DFT results

compound, symmetry, theory, remark, ω_max(Γ) with LO-TO splitting [1/cm], lab value
CdCl2, R-3m, "PBEsol, harmonic, on the crystal relaxed again in that", relaxed again to a c axis 7% longer than its ground state's, 231, -
wurtzite CdS, P6_3mc, LDA, -, 307, "zone-centre LO phonon = 300 cm⁻¹ (wurtzite, E1)"